Simulation summary

Within HSE, the (010) surface of ZnSnO3 (Pnc2) (3.9 Å film) is found to have a valence band maximum below the vacuum level of 7.14 eV.

Within MS-PBEl, an ultrathin sheet of TaWS4 (Pmmn, No. 59) (1 layer thick) (remark: doubtful: it includes the strain energy of another functional's geometry) is found to have a ΔHf of -0.85 eV per atom.

Within HSE, Sr2Rh4ZnSn3 (P-4m2, No. 115) is found to have an elastic stiffness c33 of 136.1 GPa, an elastic stiffness c44 of 33.58 GPa and a Poisson's ratio νH in the Hill approximation of 0.357.

Ge substituting for Ta in Ta2N (P-31m) (1 in 18) was studied in r²SCAN, where its lattice constant a equals 5.296 Å, its c-axis lattice parameter equals 4.937 Å, its avg. dopant–NN distance (3 neighbors) equals 2.427 Å and its change in average atomic volume equals 0.493 %.

Within r²SCAN, Hf3Te (I-4, No. 82) is found to have a ΔHf of -0.40 eV per atom.

Within GGA-PBEsol, Cr3Pt5 (Cmmm, No. 65) (remark: doubtful) is found to have a ΔHf of -0.25 eV per atom.

Within r²SCAN, a (001) slab of YZr5In6 (Immm, No. 71) (d_slab = 6.7 Å) is found to have a vacuum work function of 3.91 eV.

Within r²SCAN, a neutral Ba vacancy (V(Ba)) in Ba2LaZrO6 (C2/m, No. 12) (30-atom supercell) (remark: doubtful: the cells may differ in a second way, such as a distortion that only some of them made, so their differences needn't come from the stated change) is found to have a density of electronic states g(E) within roughly 0.4 eV on either side of the Fermi level of 0.863 states/eV per atom.

The (001) surface of Ti2Rh (Cmcm) (10.9 Å film) was studied in HSE (remark: doubtful: it includes the strain energy of another functional's geometry), where its surface formation energy equals 2.10 J m-2.

The (010) surface of Sn2Ge3S2Se3 (Cm) (5.9 Å film) was studied in GGA-PBEsol, where its electron affinity (EA) equals 4.12 eV.

Within HSE12s, a (100) slab of CaBiS2Br (C2/m, No. 12) (d_slab = 13.2 Å) is found to have a calculated lowest direct bandgap of 2.028 eV.

Within GGA-PBEsol, a (10-10) slab of Mo2GaC MAX phase (P6_3/mmc, No. 194) (d_slab = 10.5 Å) is found to have a density of electronic states g(E) within roughly 0.2 eV on either side of the Fermi level of 0.855 states/eV per atom.

Within HISS+SOC, a (100) slab of Rh2In2Sn (P4/mbm, No. 127) (d_slab = 10.6 Å) is found to have a vacuum work function of 4.54 eV.

Within SevenNet-0 (machine-learned potential), the (101) surface of Hf2TiSi2 (P4/mbm) (11.3 Å film) is found to have a surface formation energy of 2.23 J m-2.

A (11-20) slab of LuLaO2 (R-3m, No. 166) (d_slab = 6.7 Å) was studied in HSE, where its density of electronic states g(E) within roughly 0.2 eV on either side of the Fermi level equals 0.307 states/eV per atom.

The (100) surface of RhCo8 (I4/mmm) (11.2 Å film) was studied in r²SCAN, where its vacuum work function equals 4.46 eV.

Pt substituting for Hf (site 2 of 3) in Hf3ZrS7Se (Pm) (1 in 6) was studied in rev-vdW-DF2 (remark: doubtful: it includes the strain energy of another functional's geometry), where its energy of substitution equals 4.72 eV.

A (100) slab of NaLiZnO2 (C2/m, No. 12) (d_slab = 21.1 Å) was studied in HISS, where its valence band maximum below the vacuum level equals 5.58 eV.

LaMoO4 (C2/c) was studied in r²SCAN, where its ΔHf equals -2.88 eV per atom.

Within GGA-PBEsol, a film with its surfaces parallel to the (001) planes of Pb2RuBiO6 (~8 Å thick, indexed on the ordered crystal's axes, outermost Pb replaced by Sr) is found to have a valence band maximum below the vacuum level of 2.95 eV.

Within r2SCAN+SOC, HfZr2Cu (P4/mmm, No. 123) is found to have a density of electronic states g(E) within roughly 0.4 eV on either side of the Fermi level of 0.847 states/eV per atom.

Be on the Co site (Be(Co)) in Co2ZrSi2 (I4/mmm, No. 139) (1 of 10 replaced) was studied in GGA-PBEsol, where its density of electronic states g(E) within roughly 0.4 eV on either side of the Fermi level equals 0.561 states/eV per atom.

C6NH6Br3 (P2_1/m, No. 11) was studied in r2SCAN+D3(BJ), where its lattice constant a equals 8.301 Å, its lattice parameter b equals 6.500 Å and its c-axis lattice parameter equals 8.475 Å.

TaSn2S3Se3 (P3m1, No. 156) was studied in rVV10, where its density of electronic states g(E) within roughly 0.4 eV on either side of the Fermi level equals 0.282 states/eV per atom.